Calculated properties

At the r2SCAN level, orthorhombic MnFe<sub>3</sub> [Pmma] shows an electronic DOS in a window of about ±0.2 eV centered on the Fermi energy of 0.732 states/eV per atom, a spin polarisation near the Fermi level of -61.24 % and a highest spin moment of any atom of 3.606 Bohr magnetons. According to HSE06, N-Nb2O5 [C2/m] (-1.2% biaxial strain in the (001) plane) has a lattice parameter a of 28.31 Å, a cell parameter along the b axis of 3.739 Å, a c lattice constant of 17.66 Å, a ρ<sub>calc</sub> of 4.591 g/cc, a mean nearest-neighbor separation of 1.839 Å and a minimum distance from O to its nearest neighbors of 1.734 Å. In experiments on unstrained Nb2O5 (phase not stated), the density is 4.6 g/cm³ (given as specific gravity). According to HSE06+D3(BJ), orthorhombic As<sub>2</sub>S<sub>3</sub> (arsenious sulfide) [Pnma] has a calculated minimum direct band gap of 1.925 eV. When As2S3 (phase not stated) is measured, the smallest direct gap is 2.9 eV (single crystal, 10 K, strong direct-transition edge, optical absorption). At the r2SCAN level, orthorhombic TaW<sub>2</sub>Ge [Ama2] shows a ρ<sub>calc</sub> of 16.31 g/cc, a mean nearest-neighbor separation of 2.581 Å, a lattice parameter a of 5.021 Å, a cell parameter along the b axis of 7.104 Å, a c lattice constant of 7.094 Å and a Ge-site bond length averaged over the 12 nearest neighbours of 2.806 Å.